Computed values

Task: estimate the r2SCAN result for a (010)-oriented surface of MgS₃Zn₂ [Cmc2₁] (remark: on (010), next to Mg and S).
Answer: r2SCAN E_act for surface dissociation of H₂ (gas-phase initial state) 0.872 eV, r2SCAN activation energy for dissociation of adsorbed H₂ 1.04 eV, r2SCAN TS energy for H₂ dissociation relative to the gas-phase molecule and clean surface 0.87 eV and E_ads(dissociated H₂, adjacent fragments, r2SCAN) 0.86 eV

Task: estimate the r2SCAN result for the (001) surface of NbNi2Ir [Cmcm] (remark: on (001), next to Ir and Nb).
Answer: r2SCAN E_act for surface dissociation of H₂ (gas-phase initial state) 0.01 eV